Calculated properties

## PdNi5Al6 [C2/m], +0.75% isotropic strain within the (010) plane
SevenNet-l3i5 (machine-learned potential) results
energy relative to the unstrained cell: 0.357 meV/atom
mean in-plane stress, positive in tension: 0.629 GPa

## GeSi2O6 [C2], +0.5% biaxial strain in the (001) plane
rigid-ion Morse (force field) results
energy relative to the unstrained cell: 0.159 meV/atom
mean in-plane stress, positive in tension: 0.366 GPa

## Ga4AlAsPSb3 [Cm], +3% strain applied along the [001] axis
r²SCAN results
energy relative to the unstrained cell: 8.495 meV/atom
uniaxial stress, positive in tension: 3.475 GPa

## rhombohedral double perovskite Ba2BiTaO6, -1.5% isotropic strain within the (10-10) plane
GGA-PBEsol results
energy relative to the unstrained cell: 3.561 meV/atom
mean in-plane stress, positive in tension: -2.684 GPa

## Sc2InAl2N5 [C2/m], biaxially strained by +1% in the (010) plane, cell otherwise fixed
PET-OMat-S (machine-learned potential) results
energy relative to the unstrained cell: 3.028 meV/atom
mean in-plane stress, positive in tension: 4.460 GPa

## BaTiO3 [Amm2], biaxially strained by +2.4% in the (001) plane, cell otherwise fixed
rigid-ion Morse (force field) results
remark: doubtful
energy relative to the unstrained cell: 17.23 meV/atom
mean in-plane stress, positive in tension: 8.447 GPa

## Ta4WTi2C7 [Cm], -0.8% isotropic strain within the (001) plane
r²SCAN results
energy relative to the unstrained cell: 3.013 meV/atom
mean in-plane stress, positive in tension: -5.466 GPa

## CsKClI [R3m], +3.38% [1-100]/[0001] shear strain
GGA-PBE results
energy relative to the unstrained cell: 1.349 meV/atom
shear stress: 0.288 GPa